According to HSE, a (11-20)-oriented surface of rhombohedral Hf2ZrN2 [R3m] (thickness t = 11.2 Å) has a calculated bandgap of 0.00 eV.